Simulation summary

bare C54-phase TiSi2(001), inhibitor layer of aniline (bound by aniline → C6H6N* + H*), cell footprint 1.57 nm² / rev-vdW-DF2//r2SCAN+rVV10 (remark: r2SCAN+rVV10 missed its lab check on layers' densities and losses; the slab has a lower form) / coverage-dependent reaction energy per added molecule (0 to 0.6 molecules per nm²) -1.62 eV / coverage-dependent reaction energy per added molecule (0.6 to 1.3 molecules per nm²) -1.61 eV / coverage-dependent reaction energy per added molecule (1.3 to 1.9 molecules per nm²) -1.54 eV / coverage-dependent reaction energy per added molecule (1.9 to 2.6 molecules per nm²) -1.13 eV / coverage-dependent reaction energy per added molecule (2.6 to 3.2 molecules per nm²) -1.23 eV / coverage-dependent reaction energy per added molecule (3.2 to 3.8 molecules per nm²) -1.23 eV